ordered Ta<sub>0.625</sub>Nb<sub>0.375</sub>C [P4/mmm], neutral vacant Ta site (site 2 of 2), 32-atom host supercell
functional: HSE06
density of states within about 0.4 eV of the Fermi energy: 0.262 states/eV per atom

Ti2AgAl3 [Cmmm], (010) surface, 6.2 Å film
functional: v2-sregTM
electron work function: 4.28 eV